## ZnPbTe2, neutral Pb vacancy in a sheet, 36-atom simulation cell
DFT-r2SCAN results
total spin moment per cell: 2 μ_B
highest spin moment of any atom: 0.373 μ_B

## beta-HgS, Pd substitutional on Hg, substituted fraction x = 1/16
r²SCAN+rVV10 results
theoretical highest occupied to lowest unoccupied eigenvalue gap: 0.000 eV

## triclinic IrCo3Sb4P4 in P1, no. 1
DFT-PBEsol results
mixing energy relative to IrSbP and CoSbP in the P21/c structure: 16.05 meV/atom

## tetragonal Zn2AuLa3 in P4/mmm, no. 123
HISS results
electronic DOS in a window of about ±0.2 eV centered on the Fermi energy: 0.647 states/eV per atom

## tetragonal Fe3O4 in I41/amd, no. 141, Sb substitutional on Fe (6-fold site), substituted fraction x = 1/12
DFT-r2SCAN results
cell parameter a: 6.057 Å
c-axis length: 8.425 Å
mean dopant-site bond length (CN = 6): 1.995 Å
relative change in volume per atom: 2.426 %

## tetragonal Sn3Mg4Ba2Ge in P-4m2, no. 115, neutral Sn self-interstitial, 30-atom simulation cell
DFT-r2SCAN results
electronic DOS in a window of about ±0.4 eV centered on the Fermi energy: 0.224 states/eV per atom

## orthorhombic HgCd2SeTe2 in Cmc21, no. 36, Cl substitutional on Se, substituted fraction x = 1/6
HLE16 results
theoretical widest DOS gap near the Fermi level E_F: 1.032 eV
theoretical highest occupied to lowest unoccupied eigenvalue gap: 0.000 eV

## orthorhombic Ba2Si(001) surface in Pnma, no. 62, 14.9 Å slab
DFT-PBEsol results
E_surf: 0.47 J m-2

## tetragonal CdSrRb2As2 in P-4m2, no. 115, In substitutional on Cd, substituted fraction x = 1/4
DFT-HSE06 results
remark: doubtful: it includes the strain energy of another functional's geometry
substitutional energy: 0.50 eV

## Li2OsCl6 in R-3
TM results
remark: doubtful: it includes the strain energy of another functional's geometry
formation energy per atom: -1.15 eV per atom

## orthorhombic In2Pd5Ge in Pbam, no. 55, Si substitutional on In, substituted fraction x = 1/8
DFT-HSE06 results
substitutional energy: 0.14 eV

## BaSn5Te6 in C2/m, (010) surface, 6.8 Å film
r²SCAN+SOC results
remark: doubtful: it includes the strain energy of another functional's geometry
E_surf: 0.50 J m-2